DFT results

We ran scalar-relativistic LDA on an isolated pair of neutral Cr and Tc atoms (lowest electronic state found, head-on collision, by centre-of-mass energy) (remark: not checked against measurements) and found that its distance of closest approach r0 at E = 1000 eV is 0.591 Å and its distance of closest approach r0 at E = 3000 eV is 0.4097 Å.

When the triply charged cation [Ce(H2PO4)(H2O)8]³⁺ in water (tricapped trigonal prismatic, singlet, ligand bound by 1 phosphoryl O, protonated at phosphoryl O ×2; ligand, in any protonation state: phosphate) is calculated with B3LYP-D4/C-PCM with no outer waters, the O–H bond length of the H with the most positive partial charge is 0.974 Å, the ZPVE is 616.9 kJ/mol and the ligancy of Ce is 9.

We ran PBEsol on HSE06 geometries on a Ga_N center in GaN (charge 0, spin 1, about C3v symmetry, nucleus: Ga with 4 N at 1.93 to 1.96 Å, 4.98 Å from the atom with the most spin, mean of 6 alike) (remark: the isotropic part lacks core polarization) and found that its gallium-69 contact hyperfine constant is 31.5 MHz and its anisotropic part (A∥ − a_iso)/2 of the ⁶⁹Ga hyperfine interaction is 2.06 MHz.

When the reaction As (second layer) + Ge (top layer) → As (top layer) + Ge (second layer) (direct exchange between the top two layers; the two bonded atoms swap places directly, with no adatom or vacancy to help) on clean Si(001)-2x1, Ge top layer (2.36 nm² cell) is calculated with transition-state theory on RPBE//r2SCAN+rVV10 (remark: not checked against measurements; its electronic state is in doubt), the common logarithm of the reaction rate constant over the barrier (s⁻¹) at T = 400 °C is 3.9, the common logarithm of the reaction rate constant over the barrier (s⁻¹) at T = 600 °C is 6.1, the common logarithm of the reaction rate constant over the barrier (s⁻¹) at T = 800 °C is 7.4 and the common logarithm of the reaction rate constant over the barrier (s⁻¹) at T = 1000 °C is 8.4.

When Si on Hf's site in HfO2 (Pca21) (in its lowest form at each charge) is calculated with HSE06 (remark: the supercell may bias an open shell's anisotropy; not checked against measurements), the thermodynamic transition level ε(0/-1) relative to the valence band maximum at a hydrostatic volumetric strain of -1.5% is 5.092 eV, the thermodynamic transition level ε(0/-1) relative to the valence band maximum at a hydrostatic volumetric strain of +1.5% is 4.853 eV, the (0/-1) charge transition level above the VBM at -2% biaxial strain in the (001) plane is 5.161 eV, the (0/-1) charge transition level above the VBM at +2% biaxial strain in the (001) plane is 4.925 eV, the (0/-1) charge transition level above the VBM at -1% strain under uniaxial stress along [100] is 4.888 eV and the (0/-1) charge transition level above the VBM at +1% strain under uniaxial stress along [100] is 5.050 eV.

We ran r2SCAN+rVV10 on a surface Zn atom (bonded to 3 O, and to Cl of the adsorbate; 0.8 Å below the adsorbate-free surface's top heavy atom; one of 2 alike) beside reacted Cl2 (split into Cl (on Zn) and Cl (on O and Zn)) on bare amorphous InGaZnO4 (coverage 0.86 per nm²) (remark: one small patch, and a learned potential made the glass; other products may be lower) and found that its shortest Zn–O bond length is 1.85 Å, its largest bonded Zn–O distance is 2.02 Å and its interatomic distance of the Zn-Cl bond (substrate to adsorbate) is 2.28 Å.

We ran r2SCAN+rVV10 on a 4-layer stack of WSe2 in AbA BaB AcA CaC stacking (sites lettered from the bottom, anions in capitals) (remark: not checked against measurements) and found that its average electrostatic potential at the atoms of layer 2 relative to those of layer 1 (layers numbered from the bottom) is 6.8 mV, its Δne transferred upwards from layer 1 to layer 2 is -0.11 ×10¹² cm⁻², its average electrostatic potential at the atoms of layer 3 relative to those of layer 2 (layers numbered from the bottom) is -48.1 mV, its Δne transferred upwards from layer 2 to layer 3 is 1.47 ×10¹² cm⁻², its average electrostatic potential at the atoms of layer 4 relative to those of layer 3 (layers numbered from the bottom) is -8.0 mV and its Δne transferred upwards from layer 3 to layer 4 is 0.08 ×10¹² cm⁻².

When the gas-phase reaction HfCp2Cl2 + Si(OH)3(Si(OH)3) → Hf(Si(OH)3)Cp2Cl + SiCl(OH)3 (second reactant: a molecular model of an oxygen vacancy, which is an Si-Si bond; surface modeled: silica) is calculated with transition-state theory with Eckart tunneling on ωB97M-V//ωB97X-D3(BJ) (remark: not checked against measurements; another of the model's groups binds in the highest saddle, which may lie too low), the log10 of the per-collision reaction probability at 100 °C in the high-pressure limit is -22.0, the log10 of the per-collision reaction probability at 200 °C in the high-pressure limit is -19.2, the log10 of the per-collision reaction probability at 300 °C in the high-pressure limit is -17.3 and the log10 of the per-collision reaction probability at 400 °C in the high-pressure limit is -16.0.

We ran r2SCAN+rVV10 on the reaction Si-O + H2O → Si-OH + H-O of one molecule with one Si-O bond in organosilicate glass (SiCOH) with one methyl group to each Si (modelled as Si22C22O33H66) (at one 1.62 Å bond picked for a low transition state, with the attacked Si bonded to 3 O and 1 C, and the leaving O to 2 Si at an angle of 152° to the bond, in the product) (remark: the glass is a bond-switching model) and found that its r(Si_attacked–O_leaving) is 3.33 Å, its d(Si–O) between the attacked atom and the O from the molecule is 1.65 Å, its distance between the O of the molecule and the transferred H is 1.67 Å and its O···H distance (leaving atom to transferred atom) is 0.98 Å.

We ran rev-vdW-DF2//r2SCAN+rVV10 on the reaction Ge2H6(g) → Ge2H5* + H* (dissociative adsorption) at two bonded surface atoms (bare Ge and bare Ge) on otherwise H-covered Ge(110) (1.36 nm² cell) (remark: r2SCAN+rVV10 missed its lab check on barriers) and found that its activation energy from the adsorbed state is 0.77 eV, its transition state energy with respect to the isolated reactants is 0.40 eV, its energy barrier of the reverse step is 1.82 eV and its overall energy barrier (largest rise from any state to a later one) is 0.77 eV.

We ran DD-PBE0 on HSE06 geometries on O on N's site next to a vacancy of N in wurtzite AlN (P63mc) (charge +1, spin 1/2, about Cs symmetry, nucleus: Al with 3 N at 1.87 to 1.90 Å, 3.1 Å from the atom with the most spin, mean of 2 alike) (remark: the isotropic part lacks core polarization) and found that its isotropic hyperfine parameter a for ²⁷Al is 147 MHz and its axial hyperfine coupling constant b of ²⁷Al with A∥ = a + 2b is 12.6 MHz.

When SiHCl(ads) → SiCl(ads) + H(ads) on the Ru(0001) surface is calculated with harmonic transition-state theory on rev-vdW-DF2 (remark: this method missed its lab check on barriers), the log10 of the reverse rate constant in s⁻¹ at 300 °C, per site at unit coverages is 10.1.

When the etch step (*NH)(*O)SiF2 + HF(g) + HF(g) → (*O)SiF3···*NH2 + HF(g) (HF adding across the Si-N back bond, with a second HF as the proton's relay; once the site has reacted with 1 HF) on amorphous Si2N2O surface with 1.7 NH2/nm², 3.4 OH/nm² and 3.4 NH/nm² (at the Si that starts bonded to F at 1.58, F at 1.60, O at 1.62 and N at 1.68 Å, 1.18 nm² cell) is calculated with r2SCAN+rVV10 (remark: one patch of a glass that a learned potential made; one site of one small amorphous model; the surface is metastable, as it has a lower form; so low a frequency is only rough), the lower bound on the imaginary frequency of the transition state is 85 cm-1.

When a 6-atom Ag cluster on Ag(111) (unreacted with the surface) is calculated with RPBE (remark: the same calculation in r2SCAN+rVV10 missed its lab check), the energy of the heaped or upright form less the flat-lying form is 0.14 eV.

We ran PBEsol ΔSCF on r2SCAN geometries on the v_Ti–H_i center in anatase TiO2 (I41/amd) (charge -3, atom: Ti with 6 O at 1.81 to 2.17 Å, 2.9 Å from the defect) (remark: such values missed their lab check, which had only other elements) and found that its EB(Ti 2p) − EB(Ti 2p, perfect crystal) is -0.61 eV.

We ran ωB97M-V/SMD//B3LYP-D4 on TS2 of the aqueous Si(NHSiH3)2(NH2)-NH2 + H2O reaction assisted by H3PO4 (Si–N cleavage, cluster model of SiN_x) (3 further explicit waters, etchant at 1 mol/L, associative path; at this point: 2 H transfers) and found that its Wiberg bond order between the central Si and the leaving N is 0.75, its IAO partial charge of the central Si is 1.71 e and its IAO partial charge of the leaving nitrogen atom is -0.98 e.

We ran PBEsol + dilute-defect thermodynamics with r2SCAN vibrations on a Si_i center in HfSi2 (Cmcm) (in an open site, not as a dumbbell, lowest such form found) (remark: not checked against measurements) and found that its log₁₀ of the thermal-equilibrium defect concentration per lattice site at 400 °C at exact stoichiometry is -24.1, its base-10 logarithm of the equilibrium number of defects per lattice site at 400 °C in off-stoichiometric material with 0.2 at.% excess hafnium is -28.5 and its base-10 logarithm of the equilibrium number of defects per lattice site at 400 °C in off-stoichiometric material with 0.2 at.% excess silicon is -21.9.

When benzaldehyde adsorbed on β-Si3N4(0001) with 6.0 F and 6.0 NH per nm² (coverage 0.67 per nm², intact) is calculated with r2SCAN+rVV10, the surface deformation energy is 0.06 eV, the ΔE_def of the adsorbate is 0.03 eV, the adsorbate-slab interaction energy, excluding deformation energies is -0.71 eV and the non-local dispersion part of the adsorption energy is -0.30 eV.

When an O atom (bonded to 2 In and 2 Zn; 3.92 Å from the defect) at interstitial H (charge +1; as a hydroxyl; nearest metals Zn at 2.2 Å, Zn at 2.5 Å, In at 2.6 Å, In at 2.7 Å and Ga at 2.9 Å) in amorphous oxide with a metal composition of In:Ga:Zn = 5:1:6 is calculated with LAK on r2SCAN geometries (remark: such values missed their lab check; a learned potential made the glass), the electric quadrupole coupling constant C_Q of the O-17 nucleus is -2.00 MHz.

We ran r2SCAN+rVV10//rev-vdW-DF2 on scission of surface-bound CCCHCHCC into surface-bound CCHCHCC and a carbon adatom on Mo(110) (remark: the same calculation in rev-vdW-DF2 missed its lab check) and found that its activation energy from the adsorbed reactant is 1.08 eV.

When TaH3Cp adsorbed on Si-terminated TaSi2(10-12) is calculated with rev-vdW-DF2 (remark: this method missed its lab check; the surface itself rearranges), the formation energy w.r.t. Ta(s) + CH4(g) + H2(g) is 3.20 eV.

We ran PBEsol + defect scattering theory on a Si_i center in OsSi (Pm-3m) (remark: not checked against measurements; a host atom left its site as it relaxed; spin-orbit coupling would change it; may not be converged with the cell's size) and found that its residual resistivity increase per at.% of defects, dilute limit is 15.3 μΩ cm per at.%.

When the reaction Ir(CH3NC(CH3)NCH2)(CO)2* → Ir(CO)2* + CH3NC(CH3)NCH2* on Al/Ir-terminated IrAl(110) is calculated with harmonic transition-state theory on optB88-vdW//rev-vdW-DF2 (remark: the same calculation in rev-vdW-DF2 missed its lab check on barriers), the base-10 logarithm of the forward reaction rate constant in s⁻¹ at 200 °C is 7.7, the base-10 logarithm of the forward reaction rate constant in s⁻¹ at 300 °C is 8.5, the base-10 logarithm of the forward reaction rate constant in s⁻¹ at 400 °C is 9.1 and the log10 of the reverse rate constant in s⁻¹ at 300 °C, per site at unit coverages is 1.0.

We ran ωB97M(2)//PBE0-D3(BJ) on the gas-phase reaction Mn(tfac)2 → Mn(tfac) + tfac (tfac: trifluoroacetylacetonato) (remark: not checked against measurements) and found that its bond dissociation enthalpy at 298 K is 450.1 kJ/mol.

We ran dielectric-dependent range-separated hybrid r2SCAN on substitutional Ta on the Hf site in freestanding 1T-HfS2 monolayer (remark: depends on the cell's size; a charge is only barely stable; such values missed their lab check) and found that its ε(−2/−1) − Ev is 3.00 eV, its Ec − ε(−2/−1) is 0.05 eV and its ε(-1/-2) vs. vacuum is -4.49 eV.

We ran r2SCAN-D4/SMD//B3LYP-D4 on the aqueous cleavage of the Si-N bond of Si(SiH3)(NH2)2-NHSiH3 (a cluster model of silicon-rich nitride) by H3PO4 (3 further explicit waters, etchant at 1 mol/L, an alternative to the lowest path found, associative path) (remark: this method missed its lab check; rough, as a constrained structure stands in for a saddle; ωB97M-V's Si-N barriers are far below those from measured etch rates) and found that its Gibbs free energy of activation ΔG‡ at 25 °C for the greatest climb from the reactants or any previously reached minimum is 59.0 kJ/mol.

We ran HSE06 on a Ta_As center in α-As2Te3 (C2/m) (on the 4i site with 6 Te neighbours at a mean 2.87 Å) (remark: this charge state isn't settled) and found that its distance between Ta and its nearest neighbor Te in the +2 charge state is 2.61 Å, its off-centre displacement of the Ta atom at charge +2 is 0.06 Å, its distance between Ta and its nearest neighbor As in the 0 charge state is 2.69 Å, its off-centre displacement of the Ta atom at charge 0 is 0.60 Å, its distance between Ta and its nearest neighbor As in the -1 charge state is 2.68 Å and its off-centre displacement of the Ta atom at charge -1 is 0.58 Å.

We ran HSE06 on r2SCAN geometries on a Zn atom (bonded to 5 O at 1.94 to 2.21 Å) in amorphous In-Ga-Zn oxide (In:Ga:Zn = 1:1:4) (defect-free, quenched sample 3) (remark: such values missed their lab check; a learned potential made the glass) and found that its nuclear quadrupole coupling constant C_Q of ⁶⁷Zn is 18.4 MHz.

When AlN:Mg,Ta (16.7 and 8.33 cat%, respectively), layered hexagonal structure with the layers fixed flat (clamped to the wurtzite phase's (0001) plane at -3% biaxial strain, one quasi-random Al36Mg8Ta4N48 cell) is calculated with PBEsol (remark: not checked against measurements), the lattice constant a is 3.093 Å and the unit-cell edge c is 4.614 Å.

When W50Si20N30 (amorphous) (without spin, neighbours within 0.45 Å of the summed covalent radii) is calculated with r²SCAN (remark: a learned potential made the glass), the mean bond length between neighboring nitrogen and silicon atoms is 1.80 Å, the average Si-Si interatomic distance between neighbors is 2.51 Å, the mean bond length between neighboring nitrogen and tungsten atoms is 2.11 Å, the mean bond length between neighboring silicon and tungsten atoms is 2.68 Å and the average W-W interatomic distance between neighbors is 3.03 Å.

We ran r2SCAN with half a core hole on an O atom (of a hydroxyl; neighbours In at 2.11 Å (which has 5 O), In at 2.14 Å (6 O); H at 0.988 Å; 0.99 Å from the defect) at interstitial H (charge +1; as a hydroxyl; nearest metals In at 2.4 Å, In at 2.6 Å, In at 2.8 Å, In at 2.9 Å and In at 3.4 Å) in amorphous oxide with a metal composition of In:Ga:Zn = 3:1:2 (remark: such values missed their lab check; a learned potential made the glass) and found that its ΔE_onset (O K-edge XAS, relative to the same atom without the defect) is 1.85 eV and its O K-edge absorption centroid shift relative to the same atom without the defect is 1.71 eV.

We ran PW6B95-D3(BJ)//ωB97X-D3(BJ) on the gas-phase reaction HfCp2Cl2 + C6H5OH → Hf(OC6H5)CpCl2 + CpH (second reactant: a molecular model of a phenolic hydroxyl; surface modeled: an oxidised carbon mask, or a resist) (remark: not checked against measurements; part of the path wasn't followed, so the barrier may be higher) and found that its H(TS) − H(separated reactants) at 298 K on the singlet (S = 0) surface is 74.6 kJ/mol.